Simulation summary

When Ga substituting for Al (next to 8 Al and 6 Cr) in Cr4Al3 in I4/mmm (1 in 15) is calculated with SCAN+rVV10 (remark: doubtful), the DOS near EF (about ±0.4 eV) is 0.339 states/eV per atom, the near-EF spin polarization is 34.62 %, the net magnetic moment of the simulation cell (spin only) is 5.071 μB and the highest spin moment of any atom is 2.031 μB. We ran PBEsol on Pb substituting for W in MnP-type WP in Pnma (1 in 16) and found that its DOS near EF (about ±0.4 eV) is 0.509 states/eV per atom. When a neutral O vacancy in RbO8 in P4/mmm (36-atom cell) is calculated with HSE06+D3(BJ), the DOS near EF (about ±0.4 eV) is 0.222 states/eV per atom. We ran mBEEF on a neutral In-on-Mg antisite (InMg) (9-fold site) in In2Mg5Sr in Immm (24-site supercell) and found that its DOS near EF (about ±0.4 eV) is 0.352 states/eV per atom. When AlZnSrBa in R3m is calculated with r2SCAN, the DOS near EF (about ±0.4 eV) is 0.892 states/eV per atom. We ran PBEsol on a Pt atom occupying an Ag lattice site (PtAg) in GaAgLa6 in C2/m (1 out of 4) and found that its DOS near EF (about ±0.4 eV) is 1.194 states/eV per atom. We ran r2SCAN on a neutral vacancy on the Al sublattice (VAl) in Sn2Al3CoZr3 in P31m (27-site supercell) and found that its DOS near EF (about ±0.4 eV) is 0.511 states/eV per atom, its near-EF spin polarization is 13.52 %, its net magnetic moment of the simulation cell (spin only) is 4.047 μB and its highest spin moment of any atom is 1.091 μB. When MoNbS2Se2 in P-6m2 is calculated with r²SCAN+rVV10, the DOS near EF (about ±0.4 eV) is 0.472 states/eV per atom.